Calculations on a surface Ta atom (bonded to 2 H and 10 Ta, and to Si of the adsorbate; 0.1 Å above the adsorbate-free surface's top heavy atom; one of 2 alike) beside reacted trisilylamine (split into H3NSi3 (on Ta) and 6 × H (on Ta)) on clean Ta(110) surface (surface concentration Γ = 0.81 nm⁻²) with r2SCAN on r2SCAN+rVV10 geometries (remark: other products may be lower) yield a ground-state q_Bader(Ta) of 0.46 e, a final-state Bader charge of Ta, including the core-hole charge of -0.32 e and a peak-to-peak variation of the initial-state tantalum 4f7/2 shift among like atoms of 0.16 eV.